formula; space group; case; expt.; functional; calculated E_gap [eV]
barium iridium oxide (BaIrO3); No. 186; -; BaIrO3 (9R, C2/m): optical gap = 0.15 eV (single crystal, approximate, gap opening below the 180 K magnetic transition); mBEEF; 0.00
Fe-Co-Ni compound FeCo3Ni3; No. 160; (11-20) face, 6.1 Å thick layer; -; optPBE-vdW; 0.00
Ni2AlSiGe2; No. 1; -; -; PBEsol; 0.00
PoGa2Se4; No. 87; (100) face, 7.5 Å thick layer; -; N12-SX; 2.26
gold antimonide (Au3Sb2); -; film with its surfaces parallel to the (0001) planes, thickness ≈ 8 Å, Pt substituted for the outermost Au; -; HSE06; 0.00
Ca-Zn compound CaZn; No. 166; (11-20) face, 6.5 Å thick layer; -; HSEsol; 0.00
AgInSe2O8; No. 12; -; -; PBEsol+D3; 0.85
chromium silicide (Cr3Si4); No. 139; -; -; r2SCAN; 0.00